Compound & Space group & Theory & Result \\
\hline
SrMg$_2$P$_2$ & P$\bar{3}$m1 & r2SCANh & theoretical E$_g$^dir 3.11 eV; ρ 2.84 g/cc; energy above the convex hull of competing phases -127 meV/atom \\
CdZnP4 & C2221 & HSE & theoretical E$_g$^dir 2.21 eV; bandgap calculated with spin–orbit coupling (SOC) 1.91 eV \\